First-principles data

We ran DFT-r2SCAN on TbPt2Si(010) (space group No. 62) (top layer Pt, then TbSi) and found that its work function is 4.29 eV.
We ran DFT-r2SCAN on BaTl2(0001) (space group No. 194) (top layer a half layer of Ba, then Tl) and found that its work function is 2.05 eV.
When 3C-SiC(100) (top layer Si, then C) is calculated with DFT-r2SCAN, the work function is 5.57 eV. Experimentally, SiC (3C, F-43m) has a work function of 5.2 eV (300 K).
When La2PdPt(001) (space group No. 38) (top layer La, then Pd) is calculated with DFT-r2SCAN, the work function is 2.56 eV.